DFT results

* Al₂Ni₁₃Te₅ (space group No. 87): DFT (r2SCAN) formation energy -0.3 eV/atom
* Ti₇MgLu₁₅SbO₄₀ (space group No. 1): r2SCANh volume 14 Å³/atom
* W₅TiNaSi₁₂N₂₄ (space group No. 6): r2SCAN+rVV10 shear modulus 57 GPa, Young's modulus 145 GPa
* Cu3Be8Al (space group R3m): DFT (r2SCAN) formation energy -0.1 eV/atom